Simulation summary

Calculations on the reaction Ti(C2H5)CpCl2* → TiCpCl2* + C2H5* on Al-terminated Al3Ti(110) with optB88-vdW//rev-vdW-DF2 (remark: the same calculation in rev-vdW-DF2 missed its lab check; a bond is so stretched that an adsorbate may be little more than its pieces; no saddle was found on the path) yield an energy of the proposed path's top above the adsorbed reactant of 0.37 eV.